HSE06 run on ordered BaZn₀.₅Cd₀.₅Sn (space group No. 12) (remark: doubtful: the cell and its end members may not have kept one structure) finished: energy of mixing from BaZnSn and BaCdSn in the P63/mmc structure = 4.054 meV/atom